LiAgAl2Sn2Se8 in #44
functional: SevenNet-0 (machine-learned potential)
volume: 24.3 Å³/atom